Computed values

tetragonal Ga2Al3Sb5 [I-4m2], (1 0 0) face, film 8.7 angstroms in thickness by BEEF-vdW => CBM depth below vacuum 4.16 eV
Mg5GaSn [P4/mmm], In substituting for Ga, 1 in 8 by SG4 (remark: doubtful) => electronic DOS in a window of about ±0.4 eV centered on the Fermi energy 0.292 states/eV per atom
orthorhombic BaCaHgBi2 [Cmc21], (1 1 0) face, film 9.4 angstroms in thickness by vdW-DF-cx => CBM depth below vacuum 3.55 eV
Ni4Al [Imma], (001) surface, 17.8 Å film by EAM (force field) => surface formation energy 1.81 J/m2
Cd2SnSe4 [I-42m] by HSEsol => theoretical maximum gap around the Fermi energy 1.939 eV, theoretical HOMO-LUMO energy gap ΔEHL 1.939 eV
tetragonal Sr3SiO5 (strontium oxyorthosilicate) [I4/mcm], Pb substitutional on Sr (10-fold site), 1/12 substitution by DFT-LDA (remark: doubtful: it includes the strain energy of another functional's geometry) => ΔE_sub 4.18 eV
hexagonal Mg3La3Pt2Pd [P-62m], (10-10) face, film 6.6 angstroms in thickness by DFT (PBEsol) => surface formation energy 1.11 J/m2
2H-copper(I) gallium oxide [P63/mmc] by HSE06 hybrid DFT => theoretical maximum gap around the Fermi energy 2.443 eV, theoretical HOMO-LUMO energy gap ΔEHL 2.443 eV [expt.: CuGaO2 (phase not stated): optical gap = 3.6 eV (direct absorption edge, at F and L points)]
Sc2GaSn3, (001) film, about 8 Å thick (on the ordered crystal's own axes) by r2SCAN meta-GGA (remark: doubtful) => electronic DOS in a window of about ±0.2 eV centered on the Fermi energy 0.666 states/eV per atom
hexagonal GdAuSn [P63mc] by HISS => electronic DOS in a window of about ±0.2 eV centered on the Fermi energy 0.111 states/eV per atom, spin polarisation of the electronic states near the Fermi level 66.95 %, maximum local spin moment 7.086 μB
hexagonal YSeF (yttrium selenide fluoride) [P63/mmc], (11-20) face, film 3.9 angstroms in thickness by HISS => E_vac − E_VBM 7.46 eV
trigonal LaAlSi2 [P-3m1], (11-20) face, film 6.2 angstroms in thickness by rev-vdW-DF2 (remark: doubtful: it includes the strain energy of another functional's geometry) => surface formation energy 1.07 J/m2
monoclinic LiAuS2 [C2/m] by r2SCAN meta-GGA => mean atomic volume 19.2 Å^3/atom
tetragonal MoCr4 [I4/m], (1 0 0) face, film 6.5 angstroms in thickness by DFT-LDA => vacuum work function 4.69 eV
tetragonal Nb4CrFeB4 [P4/m] by PBEsol+SOC => electronic DOS in a window of about ±0.4 eV centered on the Fermi energy 0.431 states/eV per atom, maximum local spin moment 1.680 μB, maximum absolute site-resolved orbital moment m_orb 0.052 μB, enthalpy of mixing ΔH_mix from the P4/mbm end members Nb2FeB2 and Nb2CrB2 -3.625 meV per atom
tetragonal Ba3Ru2O7 [I4/mmm], Cl substitutional on O (site 2 of 3), dopant: Cl, 7.14% by HSE06 hybrid DFT => electronic DOS in a window of about ±0.4 eV centered on the Fermi energy 0.026 states/eV per atom, spin polarisation of the electronic states near the Fermi level -91.12 %, total spin magnetic moment of the cell 9 μB, maximum local spin moment 1.855 μB
CaTlSbCl6 [P312], (11-20) surface, 7.0 Å film by HSEsol => theoretical Eg^dir 4.229 eV
ZnSe [R3m] by r2SCAN meta-GGA => ΔHf -0.84 eV per atom [expt.: ZnSe (F-43m): formation enthalpy = -159.1 kJ/mol (298 K)]
monoclinic Bi2SSe2 [Cm] by rVV10 => bulk elastic modulus 38 GPa
orthorhombic MgZrPt2 [Cmcm] by DFT (PBEsol) => electronic DOS in a window of about ±0.4 eV centered on the Fermi energy 0.545 states/eV per atom
monoclinic Mn3Zn2Ga2 [C2/m], (1 0 0) face, film 4.5 angstroms in thickness by r2SCAN meta-GGA (remark: doubtful: it includes the strain energy of another functional's geometry) => surface formation energy 1.41 J/m2
trigonal SbS [P-3m1] by r2SCAN+D3(BJ) => lattice constant a 3.948 Å, c-axis lattice parameter 22.86 Å
monoclinic Pd3Cu7 [C2/m], (1 0 0) face, film 19.3 angstroms in thickness by HSE06 hybrid DFT (remark: doubtful) => vacuum work function 4.25 eV
orthorhombic WMo3Se6Te2 [Pmm2], Br substitutional on Te, 1/4 substitution by OFR2 => theoretical maximum gap around the Fermi energy 0.705 eV, theoretical HOMO-LUMO energy gap ΔEHL 0.000 eV
orthorhombic BaCaSnAs2 [Cmc21] by HSE06 hybrid DFT => theoretical VBM–CBM gap 1.02 eV
monoclinic Zn5CdS5Se [P2] by HSE06 hybrid DFT => mean atomic volume 21.3 Å^3/atom
orthorhombic Ga6P3As2Sb [Pmm2], neutral P vacancy (site 3 of 3), 24-atom supercell, elemental reference states by DFT-LDA (remark: doubtful: it includes the strain energy of another functional's geometry) => E_f 2.70 eV
tetragonal ThP2S6 [P42/m], (1 0 1) face, film 11.3 angstroms in thickness by TM => CBM depth below vacuum 4.27 eV
triclinic TiMo3Se3Te5 [P1], neutral Ti on the Mo site (next to 1 Se and 5 Te), 24-atom supercell, elemental reference states by HSE06 hybrid DFT (remark: doubtful: it includes the strain energy of another functional's geometry) => E_f -0.47 eV
tetragonal Ni4AuAl3 [P4/mmm], In substitutional on Al (site 1 of 3), 1/12 substitution by r2SCAN meta-GGA => electronic DOS in a window of about ±0.4 eV centered on the Fermi energy 0.475 states/eV per atom
orthorhombic La2PdAs [Cmcm], neutral Pd on the As site, supercell of 32 atoms by r2SCAN meta-GGA => average outward displacement of the defect's nearest neighbors 0.004 Å, largest host-atom relaxation distance 0.074 Å
orthorhombic SrS2O [Aea2] by HSE06 hybrid DFT => harmonic mean of the directional hole effective masses 1.002 m₀